Formula; Space group; Theory; Volume per atom [Å3/atom]
Zr2Tc3Si4; P21/c; DFT (r2SCAN); 15
Mo₂O₃; R3̄c, rhombohedral; r²SCAN+U+rVV10; 12